At the r²SCAN level, Li2CdSiSeTe3 (Cm) shows a mean distance between the lithium site and the 4 closest atoms of 2.684 Å.